Calculated properties

A (3 0 1) slab of orthorhombic LiZnPO4 (space group Pna21, #33) was studied in r2SCAN (remark: may be polar), where its surface energy equals 0.80 J/m2.
A (1 0 0) slab of orthorhombic Tb2Al (space group Pnma, #62) was studied in r2SCAN, where its surface energy equals 1.20 J/m2.